Calculated properties

At the r2SCAN+rVV10 level, MnScSn2Te5 (Cmc2_1, orthorhombic) shows a size of the spin moment per manganese atom with spin-orbit interaction included of 4.13 μ_B and a total spin magnetization with SOC of 4.40 μB per formula unit.
At the DFT-r2SCAN level, La4YSn3 (I4/mcm, tetragonal) shows a size of the spin moment per yttrium atom with spin-orbit interaction included of 0.33 μ_B and a total spin magnetization with SOC of 1.59 μB per formula unit.
At the DFT-r2SCAN level, TaNiRhZn (F-43m, cubic) shows a size of the spin moment per nickel atom with spin-orbit interaction included of 0.54 μ_B.
According to DFT-r2SCAN, GdLuHg2 (P4/mmm, tetragonal) has a size of the spin moment per gadolinium atom with spin-orbit interaction included of 7.33 μ_B.
At the r2SCAN+U level, CsKNpF6 (P-31c, trigonal) shows a size of the spin moment per neptunium atom with spin-orbit interaction included of 2.45 μ_B and a total spin magnetization with SOC of 2.87 μB per formula unit.
At the r2SCAN+U level, Ra2Cu2AmNbO8 (P4/mmm) shows a size of the spin moment per copper atom with spin-orbit interaction included of 0.48 μ_B and a size of the spin moment per americium atom with spin-orbit interaction included of 5.17 μ_B.
According to DFT-r2SCAN, KNaOsF6 (P312) has a size of the spin moment per osmium atom with spin-orbit interaction included of 0.94 μ_B and a total spin magnetization with SOC of 1.88 μB per formula unit.
At the r2SCAN+U level, Pb2V5O12 (P2/c) shows a size of the spin moment per vanadium atom with spin-orbit interaction included of 0.71 μ_B.